DFT results

* CdBeSeTe (P3m1, trigonal): SCAN+rVV10 calculated E_gap 0.78 eV
* In2GaPSb2 (P3m1, trigonal): PBEsol0 (remark: doubtful: the k-mesh, or the interpolation on it, may be too coarse) calculated E_gap 0.44 eV
* orthorhombic Sb2Se3 (Pnma), -1% biaxial strain in the (010) plane: evGW0@r²SCAN calculated E_gap 1.35 eV; vs measured: unstrained Sb2Se3 (Pnma): band gap = 1.15 eV
* Co4AlSi3 (Im-3m): LDA (VWN) calculated E_gap 0.00 eV
* GdLaO2 (C2/m, monoclinic): r2SCAN calculated E_gap 0.00 eV
* MnAl (manganese aluminum) (Pm-3m, cubic), -1.6% biaxial strain in the (110) plane: HSE06 calculated E_gap 0.00 eV
* AgSbS (C2/m, monoclinic): LDA calculated E_gap 0.00 eV
* V2Ru3Zn (P4/mmm), -0.8% uniaxial strain along [001]: HSE06 calculated E_gap 0.00 eV